compound	space group	system	method	length of the most stretched Be–Se bond at 0% tensile strain [Å]	length of the most stretched Be–Se bond at 1% tensile strain [Å]	length of the most stretched Be–Se bond at 2.5% tensile strain [Å]	length of the most stretched Be–Se bond at 5% tensile strain [Å]	length of the most stretched Be–Se bond at 7.5% tensile strain [Å]	length of the most stretched Be–Se bond at 10% tensile strain [Å]
beryllium selenide	No. 216	tensile axis ∥ [110], all other σ<sub>ij</sub> = 0	r²SCAN	2.238	2.247	2.261	2.285	2.312	2.340